DFT results

Task: estimate the r2SCAN result for the Sr-Al-Sn compound Sr$_2$AlSn$_2$ (space group Ibam).
Answer: states at the Fermi level per eV per atom of its element (Sr 4d) 0.37, states at the Fermi level per eV per atom of its element (Al 3p) 0.051, states at the Fermi level per eV per atom of its element (Sn 5s) 0.011 and states at the Fermi level per eV per atom of its element (Sn 5p) 1.07

Q: What does r2SCAN give for yttrium palladium antimonide (YPdSb) (space group P6$_3$mc)?
A: The states at the Fermi level per eV per atom of its element (Y 4d) is 0.13, the states at the Fermi level per eV per atom of its element (Pd 4d) is 0.028, the states at the Fermi level per eV per atom of its element (Sb 5s) is 0.003 and the states at the Fermi level per eV per atom of its element (Sb 5p) is 0.053.